{"formula": "monoclinic YScO4", "sg": "Cm", "case": "biaxial ε∥ = +1%, (010) plane", "xc": "DFT-r2SCAN", "energy relative to the unstrained structure [meV atom⁻¹]": 1.667, "⟨σ∥⟩ (tension positive) [GPa]": 2.299}
{"formula": "tetragonal YOF", "sg": "P4/nmm", "case": "+3% shear strain between [110] and [001]", "xc": "DFT-r2SCAN", "energy relative to the unstrained structure [meV atom⁻¹]": 1.368, "shearing stress [GPa]": 1.093}
{"formula": "monoclinic LaLuNb2O8", "sg": "Cm", "case": "biaxial ε∥ = +1%, (001) plane", "xc": "DFT-PBEsol", "energy relative to the unstrained structure [meV atom⁻¹]": 1.904, "⟨σ∥⟩ (tension positive) [GPa]": 2.306}
{"formula": "tetragonal Zn4SeS2Te", "sg": "I-4", "case": "biaxial ε∥ = +2%, (100) plane", "xc": "DFT-r2SCAN", "energy relative to the unstrained structure [meV atom⁻¹]": 4.500, "⟨σ∥⟩ (tension positive) [GPa]": 1.576}